Computed values

Sc3Ag3ReSe8 (R-3m) by PBEsol => E_f -0.79 eV per atom
IrNi5 (Cmmm) by PBEsol => net magnetization 0.50 Bohr magnetons per atom
FeCoB2 (Amm2), ε_biax = +3% in the (100) plane, all other strains zero by PBEsol => D(E) averaged from about 0.2 eV below to about 0.2 eV above E_F 0.683 states/eV per atom, mean Fermi speed 2.017 10⁵ m/s, spin polarisation near the Fermi level -33.43 %, mean in-plane normal stress in the tension-positive convention 17.66 GPa
Sc4RhAg3 (P4/mmm) by MS-B86bl => E_f -0.51 eV per atom
Nb2MoO8 (C2/m), lattice fixed to that of V2MoO8 by LDA => D(E) averaged from about 0.4 eV below to about 0.4 eV above E_F 0.128 states/eV per atom
Al3BiTe2 (I4/mmm), lattice fixed to that of In3BiTe2 by AM05 => D(E) averaged from about 0.2 eV below to about 0.2 eV above E_F 0.416 states/eV per atom
CoPt4Zn (P4/mmm) by PBEsol => volume per atom 14.0 Å³/atom
Mn2Rh4NiPd (Cmmm), lattice fixed to that of Ti2Rh4NiPd by r2SCAN => D(E) averaged from about 0.2 eV below to about 0.2 eV above E_F 1.244 states/eV per atom, spin polarisation near the Fermi level 30.91 %, maximum atom-resolved spin moment 3.737 Bohr magnetons
Cs2KHSe2O8 (C2/m) by HSE06 => calculated E_g^dir 6.095 eV
B6As5Sb (Cm) by SCAN+rVV10 => m_h* (harmonic average over directions) 0.237 m_0
BePb4SSe4 (I4/m) by HSE06 => calculated energy band gap 1.20 eV
La2Pt8NiPd (P6/mmm), +2% (10-10) biaxial strain by PET-OMAD-S (machine-learned potential) => volume per atom 18.3 Å³/atom
Mg3Y2CuAu (C2), ordered, space group C2 by optB88-vdW (remark: doubtful: it includes the strain energy of another functional's geometry) => E_f -0.34 eV per atom
Mn2Hg2S3Te (Pmmm) by SevenNet-l3i5 (machine-learned potential) (remark: not the ground state) => volume per atom 21.6 Å³/atom
Sr2RuAlO6 (Fm-3m), -1% (001) biaxial strain by r2SCAN (remark: not the ground state) => net magnetization 0.30 Bohr magnetons per atom
In5SbAs4 (I4/mmm), at 0.5 GPa by HSE06 => calculated energy band gap 0.00 eV